A Zn atom (bonded to 5 O; 2.84 Å from the defect) at interstitial H (charge +1; as a hydroxyl; nearest metals Ga at 2.5 Å, Zn at 2.6 Å, Zn at 2.8 Å, In at 2.9 Å and In at 2.9 Å) in amorphous phase of In-Ga-Zn-O with 2:3:1 cation stoichiometry was studied in DFT (r2SCAN) (remark: such values missed their lab check; a learned potential made the glass), where its ⁶⁷Zn NMR quadrupolar coupling parameter C_Q equals -13.2 MHz and its EFG tensor asymmetry equals 0.84.
Within DD-PBE0 on HSE06 geometries, an Y–Mg defect pair (Y_{Al}–Mg_{Al}) in wurtzite AlN (charge +1, spin 1, about C1 symmetry, nucleus: Mg with 4 N at 1.96 to 2.11 Å, part of the defect, 2.1 Å from the atom with the most spin) is found to have a ²⁵Mg quadrupolar coupling constant CQ of -16.5 MHz and a Voronoi spin population of the atom of 0.034 electrons.